Calculated properties

Q: What does DFT (r2SCAN) give for NdTi5Sb (I4/mmm) (remark: 4f levels left out)?
A: The theoretical band gap is 0.00 eV.

Task: estimate the DFT-PBEsol result for ScFeAl (Imma).
Answer: formation energy -0.39 eV/atom